compound & case & method & remark & result \\
\hline
single Au adatom on uncoated InAs(110) & - & transition-state theory on rev-vdW-DF2 with r²SCAN+rVV10's prefactor & the same calculation in r2SCAN+rVV10 missed its lab check on barriers; the adatom is metastable, as it's lower once it enters or rearranges the surface; only a scale, as the barrier is under 3 kT & hopping rate per path in the easiest direction at 25 °C 1.2e+11 s⁻¹; hopping rate per path in the easiest direction at 100 °C 1.9e+11 s⁻¹; hopping rate per path in the easiest direction at 250 °C 3.2e+11 s⁻¹; hopping rate per path in the easiest direction at 400 °C 4.3e+11 s⁻¹ \\
gaseous Ru(EtCp)Me(CO) & name: carbonyl(ethylcyclopentadienyl)(methyl)ruthenium & G0W0@ωB97X-D3(BJ)//ωB97X-D3(BJ) & not checked against measurements & IE of occupied level 1, numbered from the top with degenerate levels merged 7.6 eV; IE of occupied level 2, numbered from the top with degenerate levels merged 7.8 eV; IE of occupied level 3, numbered from the top with degenerate levels merged 8.2 eV; IE of occupied level 4, numbered from the top with degenerate levels merged 9.1 eV; IE of occupied level 5, numbered from the top with degenerate levels merged 10.0 eV; IE of occupied level 6, numbered from the top with degenerate levels merged 10.3 eV \\
Ge(100)-(2×1), with one H on each dimer atom & etch step (*Ge)2(*GeH)Ge• + CF3I(g) → (*Ge)2(*GeH)GeI + CF3(g) (the dangling bond taking I from CF3I), 1.28 nm² cell & HSE06-D3(BJ)//r²SCAN+rVV10 & not checked against measurements & E$_{ads}$ of the reactant (negative if bound) -0.51 eV; net energy change from isolated reactants to isolated products -0.56 eV; ΔE (separated reactants → adsorbed products) -0.67 eV; desorption energy of the gas-phase product 0.11 eV \\
zinc-blende SiC & Cl substituting for C (Cl$_{C}$), overall spin moment 0 μB when the defect charge is +3, 1 μB when it is +2 & hybrid DFT (HSE06) & such values missed their lab check & structural relaxation energy of the q = +3 state from the atomic positions of the q = +2 state 0.13 eV; Huang–Rhys factor on the q = +3 potential energy surface, starting from the q = +2 structure 1.4; effective vibrational energy ħΩ of the charge +3 state along the +3/+2 configuration coordinate 71 meV; structural relaxation energy of the q = +2 state from the atomic positions of the q = +3 state 0.13 eV; Huang–Rhys factor on the q = +2 potential energy surface, starting from the q = +3 structure 1.4; effective vibrational energy ħΩ of the charge +2 state along the +3/+2 configuration coordinate 69 meV \\